## ordered InSe0.5S0.5 (Pm), freestanding sheet, 1L nanosheet
r²SCAN+D3(BJ) results
mean electron effective mass: 0.23 m_e

## indium(II) sulfide (InS) (C2/m), freestanding sheet, thickness of 5 layers
PBE+D3(BJ) results
mean electron effective mass: 0.30 m_e

## ordered Zn3Mo0.5W0.5N4 (Pm)
rev-vdW-DF2 results
mean electron effective mass: 1.44 m_e

## ordered HfSe1.5S0.5 (Cm)
PBE+D3(BJ) results
remark: doubtful
mean electron effective mass: 0.44 m_e

## CsYHgSe3 (Cmcm)
DFT (PBEsol) results
mean electron effective mass: 0.21 m_e

## Li4SiCPN3 (Amm2)
DFT (PBEsol) results
mean electron effective mass: 0.60 m_e

## InGaScAlO6 (Cm)
DFT (PBE) results
mean electron effective mass: 0.34 m_e

## ordered InTe0.5Se0.5 (R3m)
r²SCAN+D4 results
mean electron effective mass: 0.11 m_e

## Na3AgSb4Se7S (Cm)
r²SCAN+D3(BJ) results
mean electron effective mass: 0.19 m_e

## indium oxide chloride (InOCl) (Pmmn)
PBE+D3 results
mean electron effective mass: 0.32 m_e

## InGa3P3As (P1)
revTPSS results
mean electron effective mass: 0.08 m_e

## ZnInGaTe4 (I-4)
PW91 results
mean electron effective mass: 0.09 m_e

## Bi2Te2S (R3m), freestanding sheet, 1L nanosheet
PBE+D3(BJ) results
mean electron effective mass: 0.11 m_e

## Y3LuO6 (Cm)
DFT (PBEsol) results
mean electron effective mass: 0.79 m_e

## CdI2-type MgI2 (P-3m1), sheet, 2 layers
r²SCAN+D3(BJ) results
remark: doubtful: the result may have an error that comes from the set-up or the analysis
mean electron effective mass: 0.40 m_e

## ordered In0.75Ga0.25Te0.5Se0.5 (C2)
DFT (LDA) results
remark: doubtful: the gap is so narrow that the bands may be inverted
mean electron effective mass: 0.44 m_e

## Sc2In2AlGaN6 (Cm)
DFT (PBEsol) results
mean electron effective mass: 0.18 m_e

## alpha-germanium(II) sulfide, freestanding sheet, thickness of 4 layers
GLLB-SC results
remark: doubtful
mean electron effective mass: 0.53 m_e

## ScFeO3 (R32)
DFT (r2SCAN) results
remark: not the ground state; doubtful
mean electron effective mass: 5.08 m_e

## yttrium orthoniobate (YNbO4) (P2/c)
BLYP results
mean electron effective mass: 2.00 m_e

## Rb2Al2As2O7 (Imm2)
DFT (LDA) results
mean electron effective mass: 1.02 m_e

## BaSr3O2I4 (Cm)
PBE+D3 results
mean electron effective mass: 0.32 m_e

## In2GaAlO6 (Cm)
DFT (PBEsol) results
mean electron effective mass: 0.25 m_e

## ZrGeSi4N8 (Pm)
revPBE results
mean electron effective mass: 0.82 m_e

## MoSSe (P63mc), freestanding sheet, thickness of 2 layers
r²SCAN+rVV10 results
remark: doubtful
mean electron effective mass: 0.53 m_e

## LaScY2O6 (Cm)
optB88-vdW results
mean electron effective mass: 1.09 m_e

## ordered Sn0.5Si0.25Ge0.25O2 (Immm)
DFT (PBE) results
mean electron effective mass: 0.21 m_e

## TaV2NbO10 (Amm2)
DFT (PBE) results
remark: doubtful
mean electron effective mass: 1.19 m_e

## γ-InSe (R3m), sheet, 2 layers
rev-vdW-DF2 results
mean electron effective mass: 0.15 m_e

## ScInO3 (R-3)
r²SCAN+rVV10 results
mean electron effective mass: 0.45 m_e

## Ge4Te3S (R3m)
DFT (PBE) results
remark: doubtful: the gap is so narrow that the bands may be inverted
mean electron effective mass: 0.25 m_e

## TiSn2S6 (C2/m), sheet, 1 layer
DFT (LDA) results
mean electron effective mass: 0.63 m_e